LiPr2Ni2 (P4/mbm) by r2SCAN => energy above competing phases 43 meV/atom, states at Fermi level 0.74 per eV per atom
Ti3W2C4N (R-3m, No. 166) by r2SCAN (remark: with spin-orbit coupling) => energy above competing phases 31 meV/atom